Computed values

[r²SCAN] V_O + NH complex near the a-SiO2/a-InGaZnO4 interface, distance from interface 1 into the amorphous SiO2: 0.3 Å (remark: one site in one model; shallow levels aren't counted; the passivant doesn't stay bonded at the defect; includes a wider rearrangement of the stack): equilibrium charge state for EF = E_VBM of a-InGaZnO4 = 3 e, defect charge state with the Fermi level at the conduction band edge of amorphous InGaZnO4 = 0.00 e